Formula & Case & Functional & Pair binding energy (positive means attraction) for Fermi level at the valence band maximum [eV] & Pair binding energy (positive means attraction) for Fermi level in the middle of the gap [eV] & Pair binding energy (positive means attraction) for Fermi level at the conduction band minimum [eV] \\
\hline
rhombohedral perovskite lanthanum aluminate & pair made of a Si-on-Al substitution and a Sr-on-La substitution (Si_{Al}–Sr_{La}) & HSE & -0.07 & 0.13 & 0.13 \\